DFT results

Ru(CH2CHCHCH2)(CO)3/H2 thermal ALD process for Ru on Ru(0001), doses: 10 Pa for 2 s then 100 Pa for 10 s, with 5 s purges by a mean-field microkinetic model on r2SCAN+rVV10//rev-vdW-DF2 (worse than guessing on published processes) (remark: this model missed its lab check; the precursor already loosens a ligand as it lands; the model has no sink for the precursor's carbon, so any that stays limits growth; no growth of Ru, with solid C favoured; that may be false, as this functional puts deposition too far uphill; not yet steady) => net growth per cycle (GPC) of Ru at 100 °C 0.0069 atoms/nm²
RuSi thermal ALD (RuH2(PF3)4/purge/SiH3CH3/purge) on RuSi(110) (CsCl-type, Ru/Si-terminated), doses: 10 Pa for 2 s then 100 Pa for 10 s, with 5 s purges by a mean-field microkinetic model on r2SCAN+rVV10//rev-vdW-DF2 (worse than guessing on published processes) (remark: this model missed its lab check; growth from the precursor alone may be false; saturation is unsure, as dense layers rebuild the surface; no growth of RuSi, with solid C favoured; that may be false, as this functional puts deposition too far uphill; not yet steady) => net growth per cycle (GPC) of Ru at 200 °C 0.00 atoms/nm², net growth per cycle (GPC) of Si at 200 °C 0.00 atoms/nm²